Computed values

Calculations on Mn4GeSe8 (space group F-43m, No. 216) with r²SCAN yield a ⟨V_Bader⟩(Mn) of 11.0 Å³, a ⟨V_Bader⟩(Ge) of 18.8 Å³ and a ⟨V_Bader⟩(Se) of 28.6 Å³.
Calculations on CaTi3Bi4 (space group Fmmm) with r²SCAN yield a ⟨V_Bader⟩(Ca) of 15.4 Å³, a ⟨V_Bader⟩(Ti) of 13.4 Å³ and a ⟨V_Bader⟩(Bi) of 34.9 Å³.
With r²SCAN, we obtain for Ta3Mo4Cr (space group P4/mmm, No. 123) a ⟨V_Bader⟩(Ta) of 15.2 Å³, a ⟨V_Bader⟩(Mo) of 17.4 Å³ and a ⟨V_Bader⟩(Cr) of 12.2 Å³.
With r2SCAN+rVV10, we obtain for Pb(NH3)2F2 (space group C2/m, No. 12) a ⟨V_Bader⟩(Pb) of 23.2 Å³, a ⟨V_Bader⟩(N) of 18.8 Å³, a ⟨V_Bader⟩(H) of 3.7 Å³ and a ⟨V_Bader⟩(F) of 17.5 Å³.
With r2SCAN+U, we obtain for SrFe4Am3O12 (space group Pm) a ⟨V_Bader⟩(Sr) of 15.3 Å³, a ⟨V_Bader⟩(Fe) of 7.3 Å³, a ⟨V_Bader⟩(Am) of 16.3 Å³ and a ⟨V_Bader⟩(O) of 11.9 Å³.
Calculations on Ce5Cm3N8 (space group R-3m, No. 166) with r²SCAN yield a ⟨V_Bader⟩(Ce) of 17.8 Å³, an average Bader volume of Cm of 18.2 Å³ and a ⟨V_Bader⟩(N) of 14.5 Å³.
With r2SCAN+rVV10, we obtain for Ag5Bi2Br12 (space group P-1, No. 2) a ⟨V_Bader⟩(Ag) of 19.9 Å³, a ⟨V_Bader⟩(Bi) of 21.8 Å³ and a ⟨V_Bader⟩(Br) of 33.9 Å³.
Calculations on FeIr6Ga (space group P4/mmm) with r²SCAN yield a ⟨V_Bader⟩(Fe) of 8.9 Å³, a ⟨V_Bader⟩(Ir) of 15.6 Å³ and a ⟨V_Bader⟩(Ga) of 9.5 Å³.
With r²SCAN, we obtain for Ba5NiAu (space group C2/c, No. 15) a ⟨V_Bader⟩(Ba) of 48.9 Å³, a ⟨V_Bader⟩(Ni) of 40.7 Å³ and a ⟨V_Bader⟩(Au) of 54.8 Å³.
Calculations on ZnSn2As3 (space group Cc, No. 9) with r2SCAN+rVV10 yield a ⟨V_Bader⟩(Zn) of 16.7 Å³, a ⟨V_Bader⟩(Sn) of 26.3 Å³ and a ⟨V_Bader⟩(As) of 30.6 Å³.
With r²SCAN, we obtain for ZnGa2Al4 (space group R-3m) a ⟨V_Bader⟩(Zn) of 16.9 Å³, a ⟨V_Bader⟩(Ga) of 18.4 Å³ and a ⟨V_Bader⟩(Al) of 14.6 Å³.
Calculations on CsCeSnSe4 (space group P21/m) with r2SCAN+rVV10 yield a ⟨V_Bader⟩(Cs) of 39.2 Å³, a ⟨V_Bader⟩(Ce) of 21.9 Å³, a ⟨V_Bader⟩(Sn) of 19.5 Å³ and a ⟨V_Bader⟩(Se) of 37.8 Å³.
Calculations on BaLuAgTe3 (space group Cmcm, No. 63) with r2SCAN+rVV10 yield a ⟨V_Bader⟩(Ag) of 21.6 Å³, a ⟨V_Bader⟩(Ba) of 28.1 Å³, a ⟨V_Bader⟩(Lu) of 16.0 Å³ and a ⟨V_Bader⟩(Te) of 40.7 Å³.
With r2SCAN+rVV10, we obtain for zinc tungstate (space group C2/c, No. 15) a ⟨V_Bader⟩(Zn) of 9.8 Å³, a ⟨V_Bader⟩(W) of 9.1 Å³ and a ⟨V_Bader⟩(O) of 12.9 Å³.
With r2SCAN+rVV10, we obtain for C14H8CdN4O4 (space group P21/c, No. 14) a ⟨V_Bader⟩(Cd) of 15.1 Å³, a ⟨V_Bader⟩(C) of 9.2 Å³, a ⟨V_Bader⟩(O) of 16.2 Å³, a ⟨V_Bader⟩(N) of 13.0 Å³ and a ⟨V_Bader⟩(H) of 5.5 Å³.
With r2SCAN+rVV10, we obtain for KSbSeS (space group P-1, No. 2) a ⟨V_Bader⟩(K) of 21.5 Å³, a ⟨V_Bader⟩(Sb) of 28.2 Å³, a ⟨V_Bader⟩(Se) of 38.2 Å³ and a ⟨V_Bader⟩(S) of 33.9 Å³.
Calculations on Bi2AlCrO6 (space group R3, No. 146) with r2SCAN+U yield a ⟨V_Bader⟩(Bi) of 16.8 Å³, a ⟨V_Bader⟩(Al) of 3.2 Å³, a ⟨V_Bader⟩(Cr) of 7.5 Å³ and a ⟨V_Bader⟩(O) of 11.9 Å³.
With r2SCAN+rVV10, we obtain for BaGeS3 (space group P21/c, No. 14) a ⟨V_Bader⟩(Ba) of 27.2 Å³, a ⟨V_Bader⟩(Ge) of 12.7 Å³ and a ⟨V_Bader⟩(S) of 28.2 Å³.
With r²SCAN, we obtain for Hf2TiNi4Ge4 (space group Immm, No. 71) a ⟨V_Bader⟩(Hf) of 13.3 Å³, a ⟨V_Bader⟩(Ti) of 11.3 Å³, a ⟨V_Bader⟩(Ni) of 12.7 Å³ and a ⟨V_Bader⟩(Ge) of 17.4 Å³.
With r2SCAN+rVV10, we obtain for Nb2NiSe2S4 (space group C2/m, No. 12) a ⟨V_Bader⟩(Ni) of 12.0 Å³, a ⟨V_Bader⟩(Nb) of 12.2 Å³, a ⟨V_Bader⟩(Se) of 25.5 Å³ and a ⟨V_Bader⟩(S) of 22.7 Å³.
Calculations on ordered Sr0.5Ca0.5Au2 (space group Immm, No. 71) with r²SCAN yield a ⟨V_Bader⟩(Sr) of 18.6 Å³, a ⟨V_Bader⟩(Ca) of 13.9 Å³ and a ⟨V_Bader⟩(Au) of 27.9 Å³.
With r²SCAN, we obtain for LiSr3OsO6 (space group R-3c, No. 167) a ⟨V_Bader⟩(Li) of 3.5 Å³, a ⟨V_Bader⟩(Sr) of 16.3 Å³, a ⟨V_Bader⟩(Os) of 10.5 Å³ and a ⟨V_Bader⟩(O) of 14.6 Å³.
Calculations on Ca2CuAu4Ge3 (space group P-4m2, No. 115) with r²SCAN yield a ⟨V_Bader⟩(Ca) of 14.4 Å³, a ⟨V_Bader⟩(Cu) of 14.9 Å³, a ⟨V_Bader⟩(Au) of 25.2 Å³ and a ⟨V_Bader⟩(Ge) of 18.6 Å³.
With r²SCAN, we obtain for ScNi3B2 (space group Imma, No. 74) a ⟨V_Bader⟩(Sc) of 9.9 Å³, a ⟨V_Bader⟩(Ni) of 11.5 Å³ and a ⟨V_Bader⟩(B) of 8.3 Å³.
Calculations on LaCu2Si (space group R-3m, No. 166) with r²SCAN yield a ⟨V_Bader⟩(La) of 23.6 Å³, a ⟨V_Bader⟩(Cu) of 15.7 Å³ and a ⟨V_Bader⟩(Si) of 19.2 Å³.
Calculations on Sc4AuS2 (space group Cmcm, No. 63) with r²SCAN yield a ⟨V_Bader⟩(Sc) of 12.8 Å³, a ⟨V_Bader⟩(Au) of 37.0 Å³ and a ⟨V_Bader⟩(S) of 24.9 Å³.
Calculations on Mg2Ag3Au4 (space group C2/m, No. 12) with r²SCAN yield a ⟨V_Bader⟩(Mg) of 5.8 Å³, a ⟨V_Bader⟩(Ag) of 18.1 Å³ and a ⟨V_Bader⟩(Au) of 22.5 Å³.
Calculations on Bi2MnF8 (space group C2/m, No. 12) with r2SCAN+U yield a ⟨V_Bader⟩(Bi) of 15.3 Å³, a ⟨V_Bader⟩(Mn) of 10.2 Å³ and a ⟨V_Bader⟩(F) of 11.8 Å³.
Calculations on LaSc5Ru6 (space group Immm, No. 71) with r²SCAN yield a ⟨V_Bader⟩(La) of 18.3 Å³, a ⟨V_Bader⟩(Sc) of 10.2 Å³ and a ⟨V_Bader⟩(Ru) of 22.5 Å³.
Calculations on Tl4VF7 (space group C2/m, No. 12) with r2SCAN+U yield a ⟨V_Bader⟩(Tl) of 30.2 Å³, a ⟨V_Bader⟩(V) of 7.7 Å³ and a ⟨V_Bader⟩(F) of 14.7 Å³.
Calculations on BaMg9In3 (space group C2/m, No. 12) with r²SCAN yield a ⟨V_Bader⟩(Ba) of 30.6 Å³, a ⟨V_Bader⟩(Mg) of 14.2 Å³ and a ⟨V_Bader⟩(In) of 52.3 Å³.
With r²SCAN, we obtain for Cu5Au (space group Cmmm) a ⟨V_Bader⟩(Cu) of 11.4 Å³ and a ⟨V_Bader⟩(Au) of 18.0 Å³.